Simulation summary

amorphous gallium-zinc oxide (1:2 Ga:Zn), hydroxyl's O at interstitial H (charge -1; with two electrons trapped on metals); HSE06 ΔSCF on r2SCAN geometries (remark: a learned potential made the glass; without the cell's charged background, about 0.2 eV higher per unit of positive charge; some sites may ionize in a larger cell; some sites aren't minima in HSE06; most sites include a lasting rearrangement of the glass; most sites are probably less stable than at charge +1); O 1s BE shift vs. the defect-free film's O mean (average of the 6 sites with 2 Zn as bonded neighbors): 0.43 eV; O 1s BE shift vs. the defect-free film's O mean (average of the 8 sites with 3 Zn as bonded neighbors): 0.97 eV
amorphous indium-zinc oxide (2:1 In:Zn), hydroxyl's O at interstitial H (charge +1); HSE06 ΔSCF on r2SCAN geometries (remark: a learned potential made the glass; without the cell's charged background, about 0.2 eV higher per unit of positive charge; some sites aren't minima in HSE06; some sites include a lasting rearrangement of the glass); O 1s core-level binding energy shift relative to the O average in the defect-free film, averaged over the 3 sites bonded to 1 In and 1 Zn: 1.37 eV; O 1s core-level binding energy shift relative to the O average in the defect-free film, averaged over the 4 sites bonded to 1 In and 2 Zn: 1.70 eV
fluorinated anatase TiO2(101) bearing F at 5.2 terminal and 5.2 bridging sites per nm², O atom (bonded to C, and to Ti of the surface) of intact adsorbed HCOOH, θ = 0.86 nm⁻²; r2SCAN ΔSCF on r2SCAN+rVV10 geometries (remark: not checked against measurements); O 1s core-level shift (CLS) from the line of O bound to C in gas-phase HCOOH: 0.53 eV; initial-state component of the O 1s binding energy shift with respect to O bound to C in gaseous HCOOH: 2.59 eV; core-hole screening part of the O 1s CLS relative to O bonded to C in an isolated HCOOH molecule: -2.06 eV
monoclinic HfO2, In-for-Hf substitution paired with a Ti-for-Hf substitution (In_Hf–Ti_Hf), charge -1, atom: O with 1 Ti at 1.83 Å, 1 Hf at 2.16 Å and 1 In at 2.17 Å, 1.8 Å from the defect; PBEsol ΔSCF on r2SCAN geometries (remark: such values missed their lab check); O 1s BE shift referenced to the same crystallographic site in the pristine host: -0.19 eV; O 1s binding energy minus its site-averaged value in the defect-free lattice: -0.43 eV